Calculated properties

crystal	system	method	remark	result
CF2O* dissociation to CF2* + O* at the (211) surface of rhodium	-	rev-vdW-DF2	not checked against measurements	energy change of the surface reaction, each species adsorbed on its own -0.23 eV
reaction Ir(cod)* → Ir* + cod* on Ir(111)	cod: 1,5-cyclooctadiene	rev-vdW-DF2	this method missed its lab check; only an estimate, as no saddle converged	activation barrier relative to the adsorbed reactant 2.62 eV
Si(111), with one H on each top Si atom	etch step (*Si)GeBr3 + Br(g) → *Si• + GeBr4(g) (Br• breaking the last Ge-Si back bond, from the Ge side), 1.15 nm² cell	r2SCAN+rVV10	this method missed its lab check on barriers; a barrierless path may exist; semilocal DFT tends to lower or remove radicals' barriers; the saddle covers only a later part of the step; without the halogen atom's spin-orbit coupling	energy of the TS referenced to the separated reactants -0.11 eV
amorphous WO3 with 4.1 OH per nm² (a model of tungsten's native oxide)	reaction O-[C3H9Si]* + MoO2Cl2 → O-MoOCl2(O[C3H9Si])* at a full inhibitor layer of (dimethylamino)trimethylsilane (bound by SiMe3(NMe2) + H* → SiC3H9* + C2H7N; 2.7 per nm²), 1.46 nm² cell, gas at 10 Pa	transition-state theory on optB88-vdW//r2SCAN+rVV10	not checked against measurements; one patch of a glass that a learned potential made; the product can fall back, so it assumes a further step that takes 1 s; with estimated vibrations	log10 of the site-normalised net rate (s⁻¹) at 250 °C, parallel reactions not considered -13.8; log10 of the site-normalised net rate (s⁻¹) at 400 °C, parallel reactions not considered -12.7; log10 of the site-normalised net rate (s⁻¹) at 550 °C, parallel reactions not considered -12.9